r²SCAN predicts that ZrGeTe4 (space group Cmc21) has a net magnetic moment μ of 0.00 μ_B/atom.
HSE06 predicts that NaLuO2 (space group R-3m) has a net magnetic moment μ of 0.00 μ_B/atom.
rev-vdW-DF2 gives CaSbS2I (space group C2/m) a cell volume per atom of 28.2 Å³/atom.
r²SCAN gives Rb2ZrO3 (space group Cmc21) a cell volume per atom of 23.3 Å³/atom.
r²SCAN gives K2SrZn2O4 (space group C2/m) a heat of formation of -1.86 eV atom⁻¹.
r²SCAN gives rutile (TiO2) a heat of formation of -3.33 eV atom⁻¹. When it is measured, the formation enthalpy is -944.75 kJ/mol (rutile, 298 K).
isotropic Eliashberg theory in PBEsol predicts that Ca2Ge2Bi (space group P4/mbm) has a superconducting critical temperature Tc from the isotropic Eliashberg equations of 0.0 K.
an independent-particle absorption spectrum (r2SCAN+rVV10, shifted to HSE06's gap) gives Rb2ZrS3 (space group Cmcm) (gap: HSE06, wavelength: 589, thickness: 500) a calculated absorption onset offset E_onset − Eg of 0.03 eV, a polarization-dependent absorption edge shift of 1.41 eV, an absorption coefficient at 589 nm of 0.00 per μm, a maximum theoretical power conversion efficiency (PCE) of a solar absorber layer 500 nm thick of 9.7 %, an index of refraction at 589 nm of 2.23 and an optical birefringence at 589 nm of 0.254.